[HSE06] C14H12N4O5 (space group P-1): calculated Eg^dir = 2.34 eV, bandgap calculated with spin–orbit coupling (SOC) = 2.31 eV
[HSE06] C9H5AsS2 (space group P21/c): calculated Eg^dir = 2.31 eV, bandgap calculated with spin–orbit coupling (SOC) = 2.26 eV
[r2SCAN+rVV10] CdTlK2Cl5 (space group No. 71): calculated Eg^dir = 4.34 eV, bandgap calculated with spin–orbit coupling (SOC) = 3.96 eV
[HSE06] Sr3Ge2P4 (space group No. 14): calculated Eg^dir = 1.56 eV, bandgap calculated with spin–orbit coupling (SOC) = 1.50 eV
[HSE06] NH4Y(SO4)2·H2O (space group P21/c): calculated Eg^dir = 7.60 eV, bandgap calculated with spin–orbit coupling (SOC) = 7.60 eV
[HSE06] RuZn2La3Sr3O12 (space group No. 8): calculated Eg^dir = 1.95 eV
[HSE06] ZnO2F2 (space group No. 13): calculated Eg^dir = 4.83 eV
[HSE06] RhLiCs2I6 (space group No. 164): calculated Eg^dir = 2.23 eV, bandgap calculated with spin–orbit coupling (SOC) = 1.86 eV, calculated lowest direct bandgap including spin-orbit interaction = 2.13 eV
[HSE06] InZnTlF6 (space group No. 74): calculated Eg^dir = 6.03 eV, bandgap calculated with spin–orbit coupling (SOC) = 5.64 eV, calculated lowest direct bandgap including spin-orbit interaction = 5.74 eV
[HSE06] NbCoO4 (space group No. 12): calculated Eg^dir = 3.37 eV, bandgap calculated with spin–orbit coupling (SOC) = 3.37 eV
[HSE06] Sc4Hf3O12 (space group P-1): calculated Eg^dir = 6.09 eV, bandgap calculated with spin–orbit coupling (SOC) = 6.01 eV, calculated lowest direct bandgap including spin-orbit interaction = 6.09 eV
[HSE06] CuCe2LiO2Se2 (space group No. 115): calculated Eg^dir = 2.99 eV